First-principles data

PtNi3Y2As4 in P-4m2, No. 115 by r²SCAN => states at the Fermi level per eV per atom of its element (Y 4d) 0.37, states at the Fermi level per eV per atom of its element (Ni 3d) 0.51, states at the Fermi level per eV per atom of its element (Pt 5d) 0.34, states at the Fermi level per eV per atom of its element (As 4s) 0.035, states at the Fermi level per eV per atom of its element (As 4p) 0.26
Li2AgTiF8 in Cmmm by r2SCAN shifted to the HSE06 gap => refractive index at 589 nm (along a) 2.01, refractive index at 589 nm (along b) 1.55, refractive index at 589 nm (along c) 1.67